Computed values

GeO$_{8}$Ti$_{3}$ (P$\bar{4}$m2) by r2SCAN → lowest optical phonon at the zone centre (negative if imaginary) 72.47 cm⁻¹, mean lattice thermal conductivity at 300 K 10.14 W/(m K), lattice thermal conductivity across the c axis at 300 K 12.50 W/(m K), lattice thermal conductivity along the c axis at 300 K 5.434 W/(m K), mean lattice thermal conductivity at 300 K with a single isotope of each element 10.21 W/(m K)
O$_{6}$PbTa$_{2}$ (P4/mmm) by PBEsol → volume 13.8 Å³ per atom
LaO$_{6}$Sr$_{2}$Ta (C2/m) by HSE06 → volume 15.1 Å³ per atom
Al$_{4}$P$_{3}$Sb$_{2}$Sc (P1) by LDA → hole mass (harmonic mean over directions) 0.529 m_e, energy of mixing from ScAl4P5 and ScAl4Sb5 in the I-4 structure 27.58 meV/atom